Simulation summary

- Ag₃PO₄ (P-3m1, trigonal), uniaxially strained by +1% along [11-20], zero transverse strain: mTASK calculated direct gap E_g,dir 1.892 eV
- KNaZn₂P₂ (P-3m1, trigonal): PET-OMAD-S+D3(BJ) (machine-learned potential) frequency of the lowest Γ-point optical mode (negative values denote imaginary frequencies) 71.71 cm-1, mean phonon thermal conductivity κ_ph at a temperature of 300 K 3.601 W/m·K, 300 K lattice thermal conductivity (LTC) transverse to the c axis 4.755 W/m·K, lattice contribution to the c-axis thermal conductivity at room temperature 1.293 W/m·K, average κ_L at room temperature (isotopically pure) 3.664 W/m·K
- Mg3ZnSe4 (P-43m): PBEsol low-frequency dielectric constant 8
- PbCd₅S₆ (R3, rhombohedral), lattice fixed to that of PbCd₅Se₆: mBJ calculated E_g 2.1 eV
- AgCu5 (P4/mmm): r²SCAN (remark: without LO-TO splitting) highest Γ-point phonon frequency 246 cm-1
- L10 VIr (P4/mmm, tetragonal): HSE06 E_form -0.6 eV/atom
- BeHgGeS₄ (I-4, tetragonal): PBEsol electron effective mass m* 0.19 m0
- NaGeCl₃ (R3c, rhombohedral), +1.5% equibiaxial strain in (0001): r²SCAN lattice constant a 7.292 angstrom, length of lattice vector c 19.77 angstrom, ρ 2.210 g/cm3, average nearest-neighbour interatomic distance 2.451 angstrom, min. Cl–1NN distance 2.372 angstrom, maximum distance from Cl to its first-shell neighbors 2.372 angstrom